Computed values

crystal & case & functional & remark & energy relative to the preferred form with site symmetry m [eV] & interatomic distance from Cl averaged over its first nearest neighbors (1NN) [Å] & Cl displacement from the substitutional site [Å] & mag. moment/dopant [μB] \\
\hline
2H-MoS$_2$ (P63/mmc) with a substitutional Cl_S density of 3.7×10²⁰ cm⁻³ (1% of the S sublattice) & bulk layered crystal, periodic array of neutral dopants, at the undoped r2SCAN+rVV10 lattice, a competing form, site symmetry 3m & r²SCAN+rVV10 & not checked against measurements & 0.06 & 2.521 & 0.13 & 0.94 \\